Calculated properties

WC gives VMoPtNi (space group No. 47) (remark: doubtful: it includes the strain energy of another functional's geometry) an E_f of -0.29 eV per atom.
DFT (r2SCAN) gives h-ZrRuP (space group P-62m) an E_f of -1.20 eV per atom.
mBEEF gives In2Au2Sn3 (space group No. 139) (remark: doubtful: it includes the strain energy of another functional's geometry) an E_f of -0.01 eV per atom.
PET-MAD-S 1.6 (machine-learned potential) gives CaPdAs (space group No. 187) an E_f of -1.06 eV per atom.
SevenNet-0 (machine-learned potential) gives Zr6CAs (space group No. 148) an E_f of -0.41 eV per atom.
hybrid DFT (HSE06) predicts that SrTlO6Br (space group No. 149) (remark: doubtful: two programs disagree under PBEsol) has an E_f of -0.59 eV per atom.
PET-MAD-S 1.6 (machine-learned potential) predicts that LiAg3Cd2Ge2S4Se4 (space group No. 5) has an E_f of -0.54 eV per atom.
DFT (r2SCAN) predicts that CuAgGaBO4 (space group No. 82) has an E_f of -1.50 eV per atom.
rSCAN gives Hg2ZnS2Se (space group No. 107) (remark: doubtful: it includes the strain energy of another functional's geometry) an E_f of -0.25 eV per atom.
hybrid DFT (HSE06) gives MgScInSiO6 (space group No. 146) an E_f of -2.73 eV per atom.
PET-OMat-S (machine-learned potential) gives CrFe3 (space group No. 223) an E_f of 0.06 eV per atom.
DFT (r2SCAN) gives manganese carbodiimide (MnCN2) (space group No. 194) (remark: not the ground state) an E_f of -0.32 eV per atom.
hybrid DFT (HSE06) predicts that CaSiCl6 (space group No. 225) has an E_f of -1.48 eV per atom.
PET-MAD-S 1.6 (machine-learned potential) gives NbW2Al6 (space group C222) an E_f of -0.10 eV per atom.
DFT (LDA) predicts that ZnInGaSe2Te2 (space group No. 5) (remark: doubtful: it includes the strain energy of another functional's geometry) has an E_f of -0.44 eV per atom.
rev-vdW-DF2 predicts that H3Se2 (space group No. 1) has an E_f of 0.07 eV per atom.
rev-vdW-DF2 gives CuC4P3 (space group No. 46) an E_f of 0.89 eV per atom.
SOGGA11 gives beta-RbCuC2 (remark: doubtful: it relaxed to a cell whose proportions differ from the given one's by over 8%) an E_f of 0.32 eV per atom.
DFT-PBEsol gives Au4Zn5 (space group No. 139) an E_f of -0.17 eV per atom.
SG4 predicts that Sr2Pd2Ag (space group No. 71) has an E_f of -0.45 eV per atom.
DFT-PBEsol gives YScTe (space group P4/nmm) an E_f of -0.97 eV per atom.
DFT (r2SCAN) gives SrNbPO2 (space group No. 123) an E_f of -2.15 eV per atom.
PET-OMat-S (machine-learned potential) gives lithium thiogallate (LiGaS2) (space group No. 38) an E_f of -0.91 eV per atom.
DFT-PBEsol gives ordered HgSe0.125Te0.875 (space group No. 160) an E_f of -0.15 eV per atom.